Computed values

Q: What does GGA-PBEsol give for a (110)-oriented ordered Ta0.375Nb0.625 surface [P4/mmm] (11.6 Å thick film)?
A: The near-Fermi-level density of states (DOS, window half-width ≈ 0.2 eV) is 1.384 states/eV per atom.

Task: estimate the HSE result for a (11-20)-oriented CdTiTeO6 surface [P312] (5.2 Å thick film).
Answer: E_vac − E_VBM 8.65 eV

Task: estimate the vdW-DF2 result for a neutral missing scandium atom in Ba2ScPbO6 [Fm-3m] (40 atoms per supercell, pure elements as reference) (remark: doubtful: it includes the strain energy of another functional's geometry).
Answer: energy of formation 13.66 eV

Q: What does HSE give for a substitutional bromine impurity at the chlorine site in Tl2ReCl6 [Fm-3m] (on 1 of 24 sublattice sites) (remark: not the ground state)?
A: The theoretical width of the largest electronic gap close to EF is 2.654 eV, the theoretical ε(lowest unoccupied) − ε(highest occupied) is 2.654 eV, the total spin moment per cell is 12 μB and the largest single-site spin moment (m_max) is 2.101 μB.

Task: estimate the r²SCAN result for a neutral missing aluminum atom (site 2 of 3) in InGa3Al3P7 [R3m] (supercell of 42 atoms).
Answer: total spin moment per cell 2.981 μB and largest single-site spin moment (m_max) 0.418 μB

Task: estimate the HSE result for a substitutional silicon impurity at the aluminum site in MgInAlSe4 [I-4] (on 1 of 8 sublattice sites).
Answer: theoretical width of the largest electronic gap close to EF 2.599 eV and theoretical ε(lowest unoccupied) − ε(highest occupied) 0.000 eV

Q: What does r²SCAN give for a neutral Si vacancy (site 4 of 5) in Zr2Ti6Si7Ge [Cm] (32-atom cell)?
A: The near-Fermi-level density of states (DOS, window half-width ≈ 0.4 eV) is 0.489 states/eV per atom.

Q: What does MS0 give for TiMo5IrAg [Pmm2]?
A: The near-Fermi-level density of states (DOS, window half-width ≈ 0.4 eV) is 0.932 states/eV per atom.

Task: estimate the HSE result for a (110)-oriented YbIr surface [Pm-3m] (11.6 Å thick film).
Answer: electron work function 3.50 eV

Task: estimate the r²SCAN+SOC result for a substitutional gallium impurity at the aluminum site in Pt5AlSi [P4/mmm] (on 1 of 4 sublattice sites).
Answer: near-Fermi-level density of states (DOS, window half-width ≈ 0.4 eV) 0.434 states/eV per atom

Task: estimate the GGA-PBEsol result for a (110)-oriented full-Heusler Sr2AuBi surface (11.1 Å thick film).
Answer: theoretical band gap 0.22 eV

Task: estimate the GGA-PBEsol result for CaZnO2 [Pnma] (remark: doubtful).
Answer: directional harmonic mean hole mass ⟨1/mh*⟩⁻¹ 1.290 m₀

Task: estimate the r²SCAN+D3(BJ) result for a substitutional sulfur impurity at the oxygen site (next to 1 Se and 2 V) in H2VSeO5 [P-1] (on 1 of 20 sublattice sites).
Answer: substitutional energy 2.85 eV

Task: estimate the HSE result for a (010)-oriented Bi2SSe2 surface [Pnma] (6.1 Å thick film).
Answer: surface energy per unit area 0.31 J/m2

Q: What does rVV10 give for a neutral missing molybdenum atom (site 3 of 3) in TiMo3Te8 [Pmm2] (24 atoms per supercell, pure elements as reference)?
A: The energy of formation is 1.46 eV.

Task: estimate the GGA-PBEsol result for a (11-20)-oriented ordered Hg0.4Zn0.6Se0.6Te0.4 surface [R3m] (8.5 Å thick film).
Answer: surface energy per unit area 0.20 J/m2